gaseous TiCl4(NMe3) (name: tetrachloro(trimethylamine)titanium) was studied in binary-encounter-Bethe (BEB) theory on Hartree-Fock orbitals with an ωB97M-V threshold (remark: not checked against measurements; Hartree-Fock's electronic state may differ from DFT's), where its peak total electron-impact ionization cross section equals 25.0 Å² and its electron energy at the peak of the ionization cross section equals 75 eV.
An aluminum–oxygen divacancy (VAl–VO) in rhombohedral LaAlO₃ (R3̄c, No. 167) (ground-state structure at each charge state q) was studied in DD-r²SCAN (remark: rough, as the host's stress is far from linear; not checked against measurements), where its relaxation volume (charge -2, Fermi level at the valence band top) equals 4.8 Å³ and its relaxation volume (charge -2, Fermi level at the conduction band bottom) equals 7.4 Å³.
the reaction SiCl* → Cl* + Si* on Si-terminated tetragonal MoSi2(112) precovered with 4.8 Si per nm² (slab cell with a surface area of 1.24 nm²) was studied in rev-vdW-DF2 (remark: this method missed its lab check on clean surfaces' barriers; the barrier may be far too high, as the path may not begin at the reactant's lowest pose; the surface itself rearranges; a lower path, on which other bonds change too, may exist), where its activation barrier from the adsorbed reactant equals 0.99 eV.
Within GGA-PBEsol, wurtzite GaN with In on 16.7% of the cation sites ((0001) film at +3% biaxial strain, one quasi-random Ga40In8N48 cell) (remark: the same calculation in r2SCAN+rVV10 missed its lab check) is found to have an optical permittivity perpendicular to c of 6.69 and an optical permittivity along c of 6.71.
oxygen vacancy in amorphous Ga–Zn–O (Ga:Zn = 1:5) (150-atom supercell, sample 1) was studied in HSE06 (relaxed in HSE06) + transition-state theory with r²SCAN prefactors (remark: a learned potential made the glass; not checked against measurements; the highest saddle's energy is only estimated), where its log10 of the defect's diffusivity in cm²/s (charge +2, at 100 °C) equals -21.5, its log10 of the defect's diffusivity in cm²/s (charge +2, at 200 °C) equals -17.3, its log10 of the defect's diffusivity in cm²/s (charge +2, at 300 °C) equals -14.6 and its log10 of the defect's diffusivity in cm²/s (charge +2, at 400 °C) equals -12.6.
Within ωB97X-D3(BJ), the transition state of the gas-phase reaction CoCp(CO)2 + Si(CH3)(OSiH3)3 → Co(CH3)(CO)2 + Si(OSiH3)3(cyclo[CHCHCHCHCH]) (singlet path, step 2 of 2; second reactant: a molecular model of a methyl; surface modeled: a low-k organosilicate) is found to have a Co-C distance (bond that the reaction breaks) of 2.04 Å, a Co-C Mayer bond order (bond that the reaction breaks) of 0.57, a Si-C distance (bond that the reaction breaks) of 3.06 Å, a Si-C Mayer bond order (bond that the reaction breaks) of 0.03, a Co-C distance (bond that the reaction forms) of 1.97 Å and a Co-C Mayer bond order (bond that the reaction forms) of 0.97.
An O atom (neighbours Zn at 1.93 Å (which has 5 O), Zn at 1.99 Å (4 O), In at 2.09 Å (6 O), Zn at 2.33 Å (5 O)) in amorphous InGaZnO₄ (quenched structure 5, no defects, broadening of 1 eV, energy axis shifted so the ZnO peak matches experiment) was studied in r²SCAN with half a core hole (remark: such values missed their lab check; a learned potential made the glass), where its onset of the O K-edge absorption (where the cross-section reaches 0.25 Mb) equals 531.66 eV, its centroid of the O K-edge absorption (over 528 to 548 eV) equals 538.66 eV, its peak energy of the O K-edge absorption (1st of 3 peaks) equals 534.7 eV, its peak energy of the O K-edge absorption (2nd of 3 peaks) equals 536.3 eV and its peak energy of the O K-edge absorption (3rd of 3 peaks) equals 541.0 eV.
The band of the Si-H stretch of SiH3 bonded to O (the lower in wavenumber of 2 such; one mode per cell) at the reacting site before the step O-H* + O-SiH3* → (O)2SiH2* + H2 (earlier: SiH3(NiPr2) binds at O-H and loses NiPr2 as HNiPr2) on amorphous SiO2 with 4.1 OH per nm² (1.5 nm² cell) was studied in r²SCAN+rVV10 (remark: one small patch, and a learned potential made the glass), where its mean length of the stretching bonds equals 1.484 Å and its Cartesian force constant between the bond's two atoms (along the bond) equals 16.4 eV/Å².
Within transition-state theory on rev-vdW-DF2//r²SCAN+rVV10, the reaction MoO2Cl2 → MoO2Cl* + Cl* at a full inhibitor layer of trimethoxy(propyl)silane (bound by Si(nPr)(OMe)3 → SiC5H13O2* + CH2O* + ½ H2; 2.0 per nm²) on bare Mo(110) (1.54 nm² cell, gas at 10 Pa) (remark: not checked against measurements; from a constrained structure, not a true saddle; the adsorbed precursor is ionized, so this holds only at about one per cell; the inhibitors move aside, over an unknown barrier; the top may be a constrained point on the way into the layer; with estimated vibrations) is found to have a log10 of the rate constant of the reaction from the adsorbed state in s⁻¹ (400 °C) of 7.3.
Within r²SCAN+rVV10, Si-doped monoclinic HfO₂ (P21/c) with 6.25% of cation sites substituted (polar-phase (001) in-plane lattice, ε_∥ = 0%, this phase in its lowest-energy epitaxial orientation, single quasirandom Hf₃₀Si₂O₆₄ supercell) is found to have an effective coordination number of Si of 4.7, a mean bond length of Si of 1.740 Å, an effective coordination number of Hf of 6.5, a mean bond length of Hf of 2.106 Å, an effective coordination number of O of 3.1 and a mean bond length of O of 2.064 Å.
Within r²SCAN-D4//ωB97X-D3(BJ), the gas-phase dissociative ionization e⁻ + IrCp(OH2) → IrCp⁺ + H2O + 2 e⁻ (remark: not checked against measurements; a ground state's spin is unsure) is found to have a thermochemical threshold energy at 0 K of 7.53 eV.
an O vacancy near the interface of SiO2 on Si3N4 (5.2 Å into the amorphous SiO2 from interface 2, at a site bonded to 2 Si) was studied in HSE (remark: one site in one model; not converged with the cell's size; this method missed its lab check; includes rebonding), where its mass-weighted displacement ΔQ between the charge states (+2/0) equals 12.7 amu^½ Å.
Within HSE06 on r²SCAN+rVV10 geometries, boron-doped wurtzite AlN (4.17% of cation sites) ((0001) film, +2% biaxial strain, one Al₄₆B₂N₄₈ SQS, lowest-barrier unconstrained switching path found, 48 f.u.) (remark: not checked against measurements) is found to have a switching barrier of 76.8 meV per formula unit.
Mo in place of one N atom 2.1 Å below the TiN(100) surface was studied in BEEF-vdW on rescaled rev-vdW-DF2 geometries (remark: the same calculation in rev-vdW-DF2 missed its lab check on pure metals; metastable, as a structure with a displaced host atom lies over 1 eV lower), where its substitution energy (Mo taken from solid Mo, N returned to gaseous NH3 minus 3/2 H2) equals 9.83 eV and its segregation energy (from the like site 4.3 Å deep, negative if this site is favored) equals 0.32 eV.
ZrCl₄ on OH-terminated 4H-SiC(0001), all top-layer Si dangling bonds capped by OH (undissociated, 1.02 molecules/nm²) was studied in ωB97M-V//r²SCAN+rVV10 (remark: not checked against measurements; an idealized termination), where its adsorption energy (negative if bound) equals -0.49 eV.
SiCH₃* → CH₃* + Si* on Ru(0001) was studied in optB88-vdW//rev-vdW-DF2 (remark: the same calculation in rev-vdW-DF2 missed its lab check), where its activation barrier from the adsorbed reactant equals 1.15 eV.
Ir (Fm3̄m, No. 225) (under uniaxial strain perpendicular to (100), in-plane lattice parameters fixed) was studied in r²SCAN, where its distance between the Ir-Ir neighbours that the load stretches most (at 0% tensile strain) equals 2.718 Å, its distance between the Ir-Ir neighbours that the load stretches most (at 1.2% tensile strain) equals 2.734 Å, its distance between the Ir-Ir neighbours that the load stretches most (at 3% tensile strain) equals 2.759 Å, its distance between the Ir-Ir neighbours that the load stretches most (at 6% tensile strain) equals 2.800 Å and its distance between the Ir-Ir neighbours that the load stretches most (at 9% tensile strain) equals 2.843 Å.
C ingress at the Si-terminated (111) face of TiSi₂ (C54) (axes a < b < c, 1.5 C atoms/nm², from its most stable site up to 2.15 Å deep to that 2.15 to 4.3 Å deep) was studied in r²SCAN+rVV10 on rescaled rev-vdW-DF2 geometries (remark: not checked against measurements; the clean surface is partly reconstructed; a host atom moved far off its site), where its overall barrier (without zero-point energy) equals 1.04 eV.
Within r²SCAN, Ru-decorated Σ5 (210)[001] symmetric tilt GB in face-centred cubic Cu (GB solute coverage = 1.17 atoms nm⁻²) (remark: this method missed its lab check) is found to have a segregation energy from its most stable site in bulk Cu (negative if bound) (most stable site) of -0.08 eV.
cleavage of chlorine from surface-bound TiCl₃, with TiCl₂ and Cl both staying adsorbed, on Al₃Ti(110) terminated by aluminum was studied in harmonic transition-state theory on rev-vdW-DF2 (remark: this method missed its lab check on barriers), where its log10 of the forward rate constant in s⁻¹ (200 °C) equals 9.0, its log10 of the forward rate constant in s⁻¹ (300 °C) equals 9.6, its log10 of the forward rate constant in s⁻¹ (400 °C) equals 10.1 and its log10 of the backward rate constant in s⁻¹ (300 °C, per site at unit coverages) equals 11.6.
the dissociative attachment process e + TeHBr → H⁻ + TeBr in the gas phase was studied in B2GP-PLYP-D3(BJ)//ωB97X-D3(BJ) (remark: not checked against measurements), where its thermochemical threshold energy at 0 K equals 1.94 eV.
Within r²SCAN+rVV10//rev-vdW-DF2, CHNH adsorbed on Si-terminated Mo5Si3(110) (remark: the same calculation in rev-vdW-DF2 missed its lab check) is found to have a formation energy (against CH4(g), NH3(g) and H2(g)) of 1.06 eV.
Ni1 Pd1 Si1 (P6̄2m, No. 189) (r2SCAN-optimized geometry) was studied in LAK, where its mean Fermi velocity equals 5.45 ×10⁵ m/s.
Within transition-state theory on r²SCAN-D4//PBE0-D3(BJ), the gas-phase reaction SiH2(NEt2)2 + H2O → SiH(NEt2)2(OH) + H2 (remark: not checked against measurements; the barrier from the reactants' complex may be much higher) is found to have a log10 of the rate per molecule in s⁻¹ under 100 Pa of the co-reactant (200 °C) of -10.0, a log10 of the rate per molecule in s⁻¹ under 100 Pa of the co-reactant (300 °C) of -8.0 and a log10 of the rate per molecule in s⁻¹ under 100 Pa of the co-reactant (400 °C) of -6.6.